| Crystal | Symmetry | System | Method | Remark | Apparent carrier density from the size of the mean Hall coefficient at 295 K [×10²² cm⁻³] | Hall mobility at 295 K per nm of mean free path [cm²/(V s)] |
|---|---|---|---|---|---|---|
| Zr5AgIn3 | P6_3/mcm | r2SCAN-relaxed structure | LAK + Boltzmann transport with a constant mean free path | the same calculation in r2SCAN missed its lab check; so anisotropic that a polycrystal's value can lie far from the mean | 3.56 | 0.957 |